Simulation summary

With r²SCAN, we obtain for trigonal Ti3CrGa2C2 (space group P3m1, trigonal) a formation energy from the elements of -0.66 eV atom⁻¹.
With r²SCAN, we obtain for monoclinic Y4Mg3Fe2 (space group P2/m, monoclinic) a formation energy from the elements of 0.00 eV atom⁻¹.
With r²SCAN, we obtain for tetragonal CrMnRh6 (space group P4/mmm, tetragonal) a formation energy from the elements of -0.18 eV atom⁻¹.
Calculations on Bi2CuTiO6 (space group P21/c) with r²SCAN yield a formation energy from the elements of -1.74 eV atom⁻¹.
With r²SCAN, we obtain for tetragonal Ti2Au3 (space group P4/nmm, tetragonal) a formation energy from the elements of -0.48 eV atom⁻¹.
Calculations on cubic Pr3Cu3Sb4 (space group I-43d, cubic) with r²SCAN yield a formation energy from the elements of -0.89 eV atom⁻¹.
With r²SCAN, we obtain for monoclinic ScMg3Pd6 (space group P2_1/m, monoclinic) a formation energy from the elements of -0.74 eV atom⁻¹.
With r²SCAN, we obtain for Ru2InSn (space group P4/mmm) a formation energy from the elements of -0.08 eV atom⁻¹.
Calculations on AgSbOS (space group P21) with r²SCAN yield a formation energy from the elements of -0.62 eV atom⁻¹.
With r2SCAN+rVV10, we obtain for K2AsP2 (space group Fmmm) a formation energy from the elements of -0.54 eV atom⁻¹.
Calculations on monoclinic KNa2RhF6 (space group P2_1/c, monoclinic) with r²SCAN yield a formation energy from the elements of -2.57 eV atom⁻¹.
Calculations on monoclinic Ce3ThU2N6 (space group C2/m, monoclinic) with r²SCAN yield a formation energy from the elements of -1.65 eV atom⁻¹.
With r²SCAN, we obtain for monoclinic Au5In2Ga2 (space group C2/m, monoclinic) a formation energy from the elements of -0.15 eV atom⁻¹.
Calculations on ScZr2Ru5B2 (space group P4/mbm) with r²SCAN yield a formation energy from the elements of -0.64 eV atom⁻¹.
With r²SCAN, we obtain for Ca4Cu2Al3 (space group C2/m) a formation energy from the elements of -0.21 eV atom⁻¹.
With r²SCAN, we obtain for monoclinic Pd7ZnBi2As2 (space group C2/m, monoclinic) a formation energy from the elements of -0.30 eV atom⁻¹.
Calculations on SrNiZn3 (space group Cmcm) with r²SCAN yield a formation energy from the elements of -0.20 eV atom⁻¹.
Calculations on monoclinic Tl2In3Br8 (space group C2/m, monoclinic) with r2SCAN+rVV10 yield a formation energy from the elements of -0.89 eV atom⁻¹.
With r2SCAN+rVV10, we obtain for CsHg2AuCl8 (space group P-1) a formation energy from the elements of -0.97 eV atom⁻¹.
Calculations on tetragonal Hf2CoRu5B2 (space group P4/mbm, tetragonal) with r²SCAN yield a formation energy from the elements of -0.56 eV atom⁻¹.
With r²SCAN, we obtain for orthorhombic CsK2AuO2 (space group Pnma, orthorhombic) a formation energy from the elements of -1.17 eV atom⁻¹.
Calculations on monoclinic Ba5Sb2 (space group C2/c, monoclinic) with r2SCAN+rVV10 yield a formation energy from the elements of -0.94 eV atom⁻¹.
With r²SCAN, we obtain for orthorhombic BaCu (space group Pnma, orthorhombic) a formation energy from the elements of 0.01 eV atom⁻¹.
With r2SCAN+rVV10, we obtain for rhombohedral KPrSeS (space group R3m, rhombohedral) a formation energy from the elements of -2.08 eV atom⁻¹.